compound & case & theory & average S–host bond length in the topmost atomic layer [angstrom] & ⟨d(S–host)⟩, layer 3, under a dimer row [angstrom] & mean host–S bond length for substitutional S in the fourth atomic layer under a dimer row [angstrom] & mean nearest-neighbour S–host distance in the ninth atomic layer [angstrom] & average length of the S–host bonds at a top-layer site lacking its H [angstrom] \\
\hline
hydrogen-terminated Si(001)-2×1 surface, in-plane strain +3.0% (positive = tensile) & neutral S atom on Si's site, in-plane supercell area 2.51 nm² & r²SCAN+rVV10 & 2.45 & 2.39 & 2.42 & 2.49 & 2.35 \\